Task: estimate the DFT-HSE06 result for the In_Hf–H_i center in baddeleyite-type hafnium(IV) oxide (charge +1, spin 1/2, about C1 symmetry).
Answer: sum of H atomic spin populations 0.00 electrons, sum of Hf atomic spin populations -0.03 electrons, sum of In atomic spin populations 0.00 electrons and sum of O atomic spin populations 1.03 electrons

Task: estimate the r²SCAN on HSE06 geometries result for the Y_Ti–H_i center in anatase titanium(IV) oxide [No. 141] (charge +1, spin 1/2, about Cs symmetry) (remark: a lower, rearranged state exists).
Answer: sum of H atomic spin populations 0.00 electrons, sum of O atomic spin populations 1.05 electrons, sum of Ti atomic spin populations -0.05 electrons and sum of Y atomic spin populations 0.00 electrons

Task: estimate the DD-PBE0 on HSE06 geometries result for the Sc_Hf–H_i center in ordered Hf0.5Zr0.5O2 [No. 7] (polar orthorhombic phase, Hf and Zr in alternate (001) planes, charge +1, spin 1/2, about C1 symmetry).
Answer: sum of H atomic spin populations 0.00 electrons, sum of Hf atomic spin populations -0.01 electrons, sum of O atomic spin populations 1.04 electrons, sum of Sc atomic spin populations -0.01 electrons and sum of Zr atomic spin populations -0.02 electrons

Task: estimate the r²SCAN on HSE06 geometries result for the Si_Hf–H_i center in HfSiO4 (hafnium(IV) silicate) [No. 141] (charge +2, spin 1/2, about C1 symmetry).
Answer: sum of H atomic spin populations 0.00 electrons, sum of Hf atomic spin populations -0.02 electrons, sum of O atomic spin populations 1.03 electrons and sum of Si atomic spin populations -0.02 electrons

Q: What does DFT-HSE06 give for the Si_Y–H_i center in cubic yttrium sesquioxide (charge +1, spin 1/2, on the Y site with 6 O at a mean 2.28 Å, about C1 symmetry) (remark: this charge is never the stable one)?
A: The sum of H atomic spin populations is 0.25 electrons, the sum of O atomic spin populations is 0.36 electrons, the sum of Si atomic spin populations is 0.37 electrons and the sum of Y atomic spin populations is 0.02 electrons.